Simulation summary

formula, symmetry, system, experiment, theory, result
OsSBr7, P1, transition: Néel, -, r2SCAN linear response, Curie-Weiss temperature by linear response -156 K; magnon bandwidth by linear response 32 meV; magnon speed by linear response 21.5 km/s
Mn2FeSi, F-43m, -, -, r2SCAN meta-GGA, volume 11.3 Å³/atom
ordered NaI0.5Cl1.5, C2/m, -, -, r2SCAN meta-GGA, volume 27.1 Å³/atom
Li2HfN2, P-3m1, -, -, HSE06 hybrid DFT, computed band gap 2.95 eV
Na2CoP2O7, P4_2/mnm, element: Na, -, r2SCAN meta-GGA, "mean binding energy of the Na 4.95 eV per atom; mean voltage for removing all the Na 4.95 V; swelling with the Na, against the emptied crystal -4.3 %; energy above rivals with all the Na removed 226 meV per atom; specific energy as a cathode for Na 951 Wh/kg"
MnCoP, P4/nmm, -, -, r2SCAN meta-GGA, formation energy -0.60 eV/atom
YF3, P6_3/mmc, -, "YF3 (Pnma): formation enthalpy = -1718.8 kJ/mol, or -4.4535 eV/atom (298 K)", r2SCAN meta-GGA, formation energy -4.42 eV/atom
VMo3, Fm-3m, -, -, r2SCAN meta-GGA, volume 15.0 Å³/atom
CrO2, Pnma, -, CrO2 (P42/mnm): formation enthalpy = -143 kcal/mol, r2SCAN meta-GGA, formation energy -2.11 eV/atom
CsNiI3, Pm-3m, -, -, r2SCAN+rVV10, magnetic moment 0.00 μB/atom
alpha-As2Te3, -, -, -, r2SCAN+rVV10, magnetic moment 0.00 μB/atom
chalcopyrite ZnSiN2, -, -, -, DFT (PBE), computed band gap 3.09 eV